According to r²SCAN, La₃AuZn₂ in P4/mmm, no. 123 has a heat of formation of -0.50 eV/atom.

According to rVV10, HfPt2S6 in R-3 has a polycrystalline shear modulus in the Voigt-Reuss-Hill approximation of 20.95 GPa, an aggregate Young's modulus Y (VRH) of 53.67 GPa, a single-crystal elastic constant C11 of 121.2 GPa, a single-crystal elastic constant C12 of 41.61 GPa and a single-crystal elastic constant C13 of 21.94 GPa.

According to AM05, Cs₂MoOBr₅ in I4mm, no. 107 (+1.5% equibiaxial strain in (001)) has a net spin moment of 0.11 μB/atom.

At the r²SCAN level, Rb₂Ag₂ThS₄ in C2/m, no. 12 (keeping the K₂Ag₂ThS₄ lattice) shows an average nearest-neighbor distance ⟨dNN⟩ of 2.748 angstrom and an average distance from the Rb site to its 11 nearest neighbors of 3.508 angstrom.

According to r²SCAN+rVV10, antiperovskite Mn₃CuN in Pm3̄m, no. 221 (remark: not the ground state) has a net spin moment of 2.13 μB/atom.

At the HSE06+D3(BJ) level, NaTaOCl₄ in C2, no. 5 shows a calculated VBM–CBM gap of 4.07 eV.

According to PBEsol, TiIrRhPt in Pmmm, no. 47 (uniaxially strained by +1.5% along [100]) has an average DOS within approximately ±0.2 eV of the Fermi level of 0.504 states/eV per atom, a ⟨vF⟩ of 5.191 10⁵ m/s, a strain energy Es of 3.168 meV/atom and an axial stress under uniaxial loading (tensile positive) of 4.749 GPa.

According to PBEsol, LuNiCuZn in R3m, no. 160 has an average DOS within approximately ±0.2 eV of the Fermi level of 0.517 states/eV per atom, a ⟨vF⟩ of 5.706 10⁵ m/s, a polycrystalline shear modulus in the Voigt-Reuss-Hill approximation of 40.37 GPa, an aggregate Young's modulus Y (VRH) of 106.1 GPa, a single-crystal elastic constant C11 of 192.0 GPa and a single-crystal elastic constant C12 of 90.71 GPa.

At the PBEsol level, Ge-III shows a B0 of 61 GPa. Experimentally, it has a bulk modulus of 76 GPa (Ge-III, st12, pressure derivative fixed at 5, compression).

According to LDA, Hf₂TiN in Immm, no. 71 (remark: doubtful: it includes the strain energy of another functional's geometry) has a heat of formation of -1.24 eV/atom.

According to optB88-vdW+SOC, MgNi₃S₄ in P4̄3m, no. 215 (keeping the MnNi₃S₄ lattice) has an average DOS within approximately ±0.2 eV of the Fermi level of 0.822 states/eV per atom.

At the SevenNet-l3i5 (machine-learned potential) level, Mo₂Mn₃Si in R3̄m, no. 166 (keeping the Nb₂Mn₃Si lattice) shows a lowest zone-center optical phonon frequency (negative if imaginary) of 74.55 cm⁻¹.